{"formula": "Al2As3Ga5Sb4", "sg": "Imm2, No. 44", "case": "neutral Al_{As} (next to 1 Al and 3 Ga), 28-atom supercell, referenced to the pure elements", "xc": "SevenNet-l3i5 (machine-learned potential)", "E_f [eV]": 1.71}
{"formula": "barium zinc oxysulfide", "sg": "P3m1, No. 156", "case": "Cl_{O}, 1/9 substitution", "xc": "SevenNet-l3i5 (machine-learned potential)", "energy of substitution [eV]": 1.33}
{"formula": "(100) europium dicarbide surface", "sg": "I4/mmm, No. 139", "case": "film 9.5 angstroms in thickness", "xc": "HISS", "density of electronic states g(E) within roughly 0.2 eV on either side of the Fermi level [states/eV per atom]": 0.308, "spin polarisation in the vicinity of the Fermi level [%]": 77.55, "maximum atom-resolved spin moment [Bohr magnetons]": 6.847}
{"formula": "AsBaGaRh2", "sg": "I4mm, No. 107", "xc": "DFT-PBEsol", "remark": "without LO-TO splitting", "highest-frequency Γ mode without LO–TO splitting [cm-1]": 265}
{"formula": "Cd2SnSiAs4", "sg": "I-4", "xc": "DFT-HSE06", "calculated min. direct gap [eV]": 0.934}
{"formula": "Ca2In8Ga", "sg": "Cmmm", "case": "Sn substituting for In (site 3 of 3), 1 in 24", "xc": "DFT-HSE06", "energy of substitution [eV]": 0.16}
{"formula": "Ca3LaNi8", "sg": "R3m, No. 160", "xc": "HSEsol", "density of electronic states g(E) within roughly 0.4 eV on either side of the Fermi level [states/eV per atom]": 0.478}
{"formula": "Y2O3", "case": "(001) film, about 13 Å thick, with Gd for the outermost Y", "xc": "HISS", "maximum atom-resolved spin moment [Bohr magnetons]": 6.868}
{"formula": "BaGa2Ge2", "sg": "Cmcm, No. 63", "case": "neutral V_{Ga}, simulation box of 30 atoms", "xc": "DFT-PBEsol", "density of electronic states g(E) within roughly 0.4 eV on either side of the Fermi level [states/eV per atom]": 0.291}
{"formula": "Mg3RuO6", "sg": "R-3", "case": "Fe substituting for Ru (site 2 of 2), 1 in 4", "xc": "PBEsol+DMFT", "maximum long-time d-shell magnetic moment in the paramagnetic phase [Bohr magnetons]": 2.944, "maximum equal-time d-shell moment [Bohr magnetons]": 3.198}
{"formula": "(010) Bi3SbSc4 surface", "sg": "P2/c, No. 13", "case": "film 8.3 angstroms in thickness", "xc": "DFT-r2SCAN", "density of electronic states g(E) within roughly 0.2 eV on either side of the Fermi level [states/eV per atom]": 0.276}
{"formula": "Si2Sb2TeS5", "sg": "P1", "xc": "HSE06+D3(BJ)", "absorption edge at α = 10 μm⁻¹ [eV]": 2.211, "R(589 nm) [%]": 35.30, "refractive index at 589 nm": 3.891, "imaginary refractive index (589 nm)": 0.364, "refractive index at 193 nm": 1.463, "imaginary refractive index (193 nm)": 1.721}
{"formula": "(100) AuCu2S4Si surface", "sg": "I-42m, No. 121", "case": "film 13.4 angstroms in thickness", "xc": "DFT-HSE06", "remark": "doubtful: it includes the strain energy of another functional's geometry", "surface energy γ [J/m^2]": 0.42}
{"formula": "Pd2Te3", "sg": "R-3m, No. 166", "case": "neutral Pd_{Te} (3-fold site), simulation box of 35 atoms", "xc": "DFT-r2SCAN", "density of electronic states g(E) within roughly 0.4 eV on either side of the Fermi level [states/eV per atom]": 0.522}
{"formula": "CdHg2Zn2S5", "sg": "R3m", "xc": "DFT-PBEsol", "minimum optical phonon frequency ω_min at the Γ point (imaginary modes negative) [cm-1]": 20.74}
{"formula": "PtSe10Sn4", "sg": "P-3m1, No. 164", "case": "neutral Pt_{Sn} (site 1 of 2), simulation box of 45 atoms", "xc": "DFT-HSE06", "calculated largest E_g near the Fermi energy [eV]": 0.572, "calculated ε(lowest unoccupied) − ε(highest occupied) [eV]": 0.572}
{"formula": "Ag3Cu2Al3", "sg": "P3m1", "xc": "v2-sregTM", "density of electronic states g(E) within roughly 0.4 eV on either side of the Fermi level [states/eV per atom]": 0.307}
{"formula": "C-type lutetium pyrosilicate", "case": "Ta_{Lu}, dopant: Ta, 12.5%", "xc": "DFT-HSE06", "a [Å]": 6.745, "unit-cell edge length b [Å]": 8.873, "c-axis lattice parameter [Å]": 4.704, "average distance from the impurity site to the 6 nearest atoms [Å]": 2.165, "ΔV_atom/V_atom [%]": -0.826}
{"formula": "AsMg2Ni3", "sg": "R-3m, No. 166", "case": "neutral As_{Ni}, 24-atom supercell, referenced to the pure elements", "xc": "r²SCAN-L", "remark": "doubtful: it includes the strain energy of another functional's geometry", "E_f [eV]": 1.40}
{"formula": "(100) nickel tantalate surface", "sg": "P4_2/mnm, No. 136", "case": "film 9.5 angstroms in thickness", "xc": "DFT-r2SCAN", "net magnetic moment μ [μ_B/atom]": 0.22}
{"formula": "AcOH", "sg": "R-3m", "case": "(10-10) surface, 3.6 Å film", "xc": "DFT-PBEsol", "valence band maximum below the vacuum level [eV]": 4.75}
{"formula": "LiSrP", "sg": "P-6m2", "case": "La substituting for Sr, 1 in 8", "xc": "optPBE-vdW", "total spin magnetic moment of the cell [Bohr magnetons]": 1, "maximum atom-resolved spin moment [Bohr magnetons]": 0.097}
{"formula": "CoK2S2", "sg": "Ibam, No. 72", "case": "Sr_{K}, 1/12 substitution", "xc": "r²SCAN+rVV10", "remark": "not the ground state", "total spin magnetic moment of the cell [Bohr magnetons]": 17, "maximum atom-resolved spin moment [Bohr magnetons]": 2.443}
{"formula": "AlMgScY", "sg": "F-43m, No. 216", "case": "Hf_{Y}, 1/8 substitution", "xc": "r²SCAN-L", "density of electronic states g(E) within roughly 0.4 eV on either side of the Fermi level [states/eV per atom]": 0.644}
{"formula": "(110) Au5Pt4 surface", "sg": "I4/mmm, No. 139", "case": "film 18.1 angstroms in thickness", "xc": "SevenNet-l3i5 (machine-learned potential)", "surface energy γ [J/m^2]": 1.35}
{"formula": "rubidium tetracyanoborate", "sg": "I4_1/a, No. 88", "case": "Si_{B}, 1/4 substitution", "xc": "DFT-PBEsol", "energy of substitution [eV]": 2.69}
{"formula": "Cu6Zn3Sn3S8Se4", "sg": "Cm", "case": "P substituting for Se (site 4 of 4), 12.5% P", "xc": "DFT-r2SCAN", "a [Å]": 7.785, "unit-cell edge length b [Å]": 7.705, "c-axis lattice parameter [Å]": 17.04, "average distance from the impurity site to the 4 nearest atoms [Å]": 2.315, "ΔV_atom/V_atom [%]": -0.530}
{"formula": "S2Se2SnV", "sg": "P-3m1, No. 164", "case": "Al_{Sn}, 1/4 substitution", "xc": "MACE-MPA-0 (machine-learned potential)", "remark": "doubtful: it includes the strain energy of another functional's geometry", "energy of substitution [eV]": -1.51}
{"formula": "Be4FeSi", "sg": "F-43m, No. 216", "case": "Re_{Fe}, 1/8 substitution", "xc": "DFT-r2SCAN", "a [Å]": 5.846, "average distance from the impurity site to the 16 nearest atoms [Å]": 2.480, "ΔV_atom/V_atom [%]": 1.887}
{"formula": "Ca2IrLa", "sg": "Pnma, No. 62", "xc": "mBEEF", "density of electronic states g(E) within roughly 0.4 eV on either side of the Fermi level [states/eV per atom]": 0.791}
{"formula": "SrPb2Te3", "sg": "Immm", "xc": "DFT-r2SCAN", "polycrystalline shear modulus in the Voigt-Reuss-Hill approximation [GPa]": 22.57, "VRH Young's modulus [GPa]": 56.88, "Poisson's ratio ν_H in the Hill approximation": 0.260, "polycrystalline longitudinal elastic wave velocity v_l [km/s]": 3.198, "polycrystalline transverse sound velocity [km/s]": 1.822, "Debye temperature from elastic constants [K]": 182.6}
{"formula": "(100) InIr2U2 surface", "sg": "P4/mbm, No. 127", "case": "film 7.6 angstroms in thickness", "xc": "DFT-HSE06", "remark": "doubtful", "E_vac − E_F [eV]": 3.27}